We ran r²SCAN+DMFT at 600 K with a fixed double counting, paramagnetic, with an assumed rate for phonons on B3 Fe5 in I4/mcm and found that its DMFT resistivity at 600 K is 86 uOhm cm.
We ran r²SCAN+DMFT at 600 K with a fixed double counting, paramagnetic, with an assumed rate for phonons on Ru in Fm-3m (remark: with mostly assumed scattering) and found that its DMFT resistivity at 600 K is 6.00 uOhm cm and its Seebeck coefficient S at T = 600 K from dynamical mean-field theory is -4.5 μV/K.
When Fe5 Sn1 in P3̄m1 is calculated with r²SCAN+DMFT at 600 K with a fixed double counting, paramagnetic, with an assumed rate for phonons, the DMFT resistivity at 600 K is 138 uOhm cm and the paramagnetic DMFT Seebeck coefficient at 600 K is -1 μV/K.
When C1 Fe4 Ga2 Mn2 in P4/mmm is calculated with r²SCAN+DMFT at 600 K with a fixed double counting, paramagnetic, with an assumed rate for phonons, the DMFT resistivity at 600 K is 147 uOhm cm and the paramagnetic DMFT Seebeck coefficient at 600 K is 4 μV/K.
We ran r²SCAN+DMFT at 600 K with a fixed double counting, paramagnetic, with an assumed rate for phonons on Co9 Hf2 Th1 in R3̄m (remark: with mostly assumed scattering) and found that its DMFT resistivity at 600 K is 79 uOhm cm.
When Fe1 Mn3 in Immm (double counting: fixed, bands: r2scan, kelvin: 600) is calculated with r²SCAN+DMFT at 600 K with a fixed double counting, paramagnetic, with an assumed rate for phonons, the DMFT resistivity at 600 K is 69 uOhm cm and the Seebeck coefficient S at T = 600 K from dynamical mean-field theory is -0.5 μV/K.
When C1 Ca1 Mn1 in P4₂/nnm (double counting: fixed, bands: r2scan, kelvin: 600) is calculated with r²SCAN+DMFT at 600 K with a fixed double counting, paramagnetic, with an assumed rate for phonons, the DMFT resistivity at 600 K is 265 uOhm cm and the Seebeck coefficient S at T = 600 K from dynamical mean-field theory is -3.9 μV/K.
When Fe3 Ga1 N1 in R3̄m is calculated with r²SCAN+DMFT at 600 K with a fixed double counting, paramagnetic, with an assumed rate for phonons, the DMFT resistivity at 600 K is 138 uOhm cm and the Seebeck coefficient S at T = 600 K from dynamical mean-field theory is 1.1 μV/K.
When Fe11 Tb1 W1 in Imm2 is calculated with r²SCAN+DMFT at 600 K with a fixed double counting, paramagnetic, with an assumed rate for phonons, the DMFT resistivity at 600 K is 90 uOhm cm.
When Ho6 Mn23 in Fm3̄m is calculated with r²SCAN+DMFT at 600 K with a fixed double counting, paramagnetic, with an assumed rate for phonons, the DMFT resistivity at 600 K is 163 uOhm cm and the Seebeck coefficient S at T = 600 K from dynamical mean-field theory is 4.9 μV/K.
We ran r²SCAN+DMFT at 600 K with a fixed double counting, paramagnetic, with an assumed rate for phonons on Fe5Co4Ge in R-3m (double counting: fixed, bands: r2scan, kelvin: 600) and found that its DMFT resistivity at 600 K is 126.3 uOhm cm and its paramagnetic DMFT Seebeck coefficient at 600 K is -13 μV/K.
We ran r²SCAN+DMFT at 600 K with a fixed double counting, paramagnetic, with an assumed rate for phonons on Heusler Co2MnGa in Fm-3m and found that its DMFT resistivity at 600 K is 182 uOhm cm and its Seebeck coefficient S at T = 600 K from dynamical mean-field theory is 3.7 μV/K.
When cubic perovskite SrVO₃ is calculated with r²SCAN+DMFT at 600 K, paramagnetic, with an assumed rate for phonons (remark: with mostly assumed scattering), the DMFT resistivity at 600 K is 66 uOhm cm.